{"compound": "Hf3PtSe8", "space_group": "P1, No. 1", "system": "under biaxial strain of -1% in the (001) plane", "method": "rev-vdW-DF2", "mean atomic volume [Å³/atom]": 24}
{"compound": "C2H6N10S2", "space_group": "P-1, No. 2", "system": "under biaxial strain of +0.5% in the (001) plane", "method": "HSE06+D3", "a-axis lattice constant [Å]": 5.464, "cell parameter along the b axis [Å]": 5.853, "c lattice constant [Å]": 7.116, "theoretical density [g cm⁻³]": 1.808, "mean nearest-neighbor separation [Å]": 1.249, "shortest C nearest-neighbour distance [Å]": 1.327}
{"compound": "CaInSn", "space_group": "P6_3/mmc, No. 194", "method": "HSE06 hybrid DFT", "remark": "doubtful", "electronic DOS in a window of about ±0.2 eV centered on the Fermi energy [states/eV per atom]": 0.273}
{"compound": "BaYLiTe3", "space_group": "P2_1/m, No. 11", "method": "WC", "remark": "doubtful: it includes the strain energy of another functional's geometry", "E_f [eV/atom]": -1.5}
{"compound": "HfV3Pb2C2", "space_group": "P3m1, No. 156", "method": "LAK", "electronic DOS in a window of about ±0.2 eV centered on the Fermi energy [states/eV per atom]": 0.522}
{"compound": "KHgF3", "space_group": "Pm-3m, No. 221", "method": "HSE12s", "bulk elastic modulus [GPa]": 60}
{"compound": "Ti2Rh4Ni2B", "space_group": "I4/mmm, No. 139", "method": "DFT-LDA", "electronic DOS in a window of about ±0.2 eV centered on the Fermi energy [states/eV per atom]": 0.640}
{"compound": "Ga7N2As3Sb2", "space_group": "R3m", "method": "r2SCAN meta-GGA", "a-axis lattice constant [Å]": 3.879, "c lattice constant [Å]": 67.67, "theoretical density [g cm⁻³]": 5.560, "mean nearest-neighbor separation [Å]": 2.278, "shortest N nearest-neighbour distance [Å]": 1.931, "largest N–ligand distance in the first coordination shell [Å]": 1.946}
{"compound": "Li7TaO6", "space_group": "R3, No. 146", "system": "(10-10) in-plane biaxial strain of +1%, no out-of-plane cell relaxation", "method": "evGW0@r2SCAN", "computed E_gap [eV]": 7.3}
{"compound": "NaCdF3", "space_group": "R3c, No. 161", "system": "+1% uniaxial strain parallel to [11-20]", "method": "HSE06 hybrid DFT", "mean atomic volume [Å³/atom]": 15}
{"compound": "SrPtP6", "space_group": "C2/m", "method": "MS2", "remark": "doubtful: it includes the strain energy of another functional's geometry", "E_f [eV/atom]": -0.5}
{"compound": "Sr2HfNbSe6", "space_group": "P4/mmm", "method": "vdW-DF", "remark": "doubtful: it includes the strain energy of another functional's geometry", "E_f [eV/atom]": -1.3}